Computed values

Crystal & Space group & Theory & Result \\
\hline
Rb$_2$K$_2$CdP$_2$ & R-3m, #166 & PET-OMat-S (machine-learned potential) & shear modulus (Hill average) 7.42 GPa; Young's modulus (Hill average) 18.94 GPa; elastic constant C11 25.06 GPa; elastic constant C12 9.79 GPa; elastic constant C13 6.00 GPa; elastic constant C33 33.28 GPa \\
Cs$_2$MgI$_3$Br & Immm, #71 & PET-OMAD-S (machine-learned potential) & shear modulus (Hill average) 5.52 GPa; Young's modulus (Hill average) 14.62 GPa; highest zone-centre vibration of the computed cell 182.9 cm⁻¹; energy of mixing from Cs2MgBr4 and Cs2MgI4 in the I4/mmm structure -4.978 meV/atom; Poisson's ratio (Hill average) 0.325; longitudinal speed of sound in a polycrystal 2.229 km/s \\
Mg$_2$ZnC$_3$N$_6$ & C2/m, #12 & PET-OMat-S (machine-learned potential) & shear modulus (Hill average) 29.24 GPa; Young's modulus (Hill average) 79.42 GPa; highest zone-centre vibration of the computed cell 2098 cm⁻¹; energy of mixing from MgCN2 and ZnCN2 in the R-3m structure -0.124 meV/atom; Poisson's ratio (Hill average) 0.358; longitudinal speed of sound in a polycrystal 6.743 km/s \\
InGaAlN3 & P3m1 & PBEsol & shear modulus (Hill average) 82.01 GPa; Young's modulus (Hill average) 211.6 GPa; elastic constant C11 297.9 GPa; elastic constant C12 105.7 GPa; elastic constant C13 87.40 GPa \\
PdAlSn & F-43m, #216 & PET-OMAD-S (machine-learned potential) & shear modulus (Hill average) 32.59 GPa; Young's modulus (Hill average) 87.95 GPa; elastic constant C11 133.4 GPa; elastic constant C12 79.22 GPa; elastic constant C44 36.88 GPa; Poisson's ratio (Hill average) 0.349 \\
Ga$_2$Al$_2$PSb$_2$As & C2, #5 & revPBE0+SOC & shear modulus (Hill average) 40.66 GPa; Young's modulus (Hill average) 100.9 GPa; highest zone-centre vibration of the computed cell 403.0 cm⁻¹; energy of mixing from Ga2Al2PAs3 and Ga2Al2PSb3 in the Fmm2 structure 6.618 meV/atom; Poisson's ratio (Hill average) 0.241; Vickers hardness (empirical estimate) 6.139 GPa \\
HgZn$_4$S$_2$Te$_3$ & R3m, #160 & MACE-MPA-0 (machine-learned potential) & shear modulus (Hill average) 17.38 GPa; Young's modulus (Hill average) 45.86 GPa; elastic constant C11 65.07 GPa; elastic constant C12 28.87 GPa; elastic constant C13 25.92 GPa; elastic constant C33 93.22 GPa \\
Hf$_3$TiS$_8$ & R-3m, #166 & LDA & shear modulus (Hill average) 32.42 GPa; Young's modulus (Hill average) 80.22 GPa; Poisson's ratio (Hill average) 0.237; longitudinal speed of sound in a polycrystal 4.074 km/s; transverse speed of sound in a polycrystal 2.392 km/s; elastic Debye temperature 288.4 K \\
BaZnGe$_3$ & I4mm, #107 & MACE-MPA-0 (machine-learned potential) & shear modulus (Hill average) 18.32 GPa; Young's modulus (Hill average) 49.23 GPa; elastic constant C11 74.31 GPa; elastic constant C12 49.86 GPa; elastic constant C13 40.00 GPa; elastic constant C33 66.98 GPa \\
Sr3Sc4O9 & R3 & MACE-MPA-0 (machine-learned potential) & shear modulus (Hill average) 59.11 GPa; Young's modulus (Hill average) 152.4 GPa; elastic constant C11 228.1 GPa; elastic constant C12 91.17 GPa; elastic constant C13 48.28 GPa; elastic constant C33 255.4 GPa \\
Ba$_4$Mg$_2$PdAuSn$_4$ & Imm2, #44 & PET-OMat-S (machine-learned potential) & shear modulus (Hill average) 14.50 GPa; Young's modulus (Hill average) 37.82 GPa; Poisson's ratio (Hill average) 0.304; longitudinal speed of sound in a polycrystal 3.024 km/s; transverse speed of sound in a polycrystal 1.605 km/s; elastic Debye temperature 165.1 K \\
PtAg$_5$ & Cmmm, #65 & PET-OMat-S (machine-learned potential) & shear modulus (Hill average) 30.15 GPa; Young's modulus (Hill average) 82.44 GPa; Poisson's ratio (Hill average) 0.367; longitudinal speed of sound in a polycrystal 3.497 km/s; transverse speed of sound in a polycrystal 1.601 km/s; elastic Debye temperature 207.8 K \\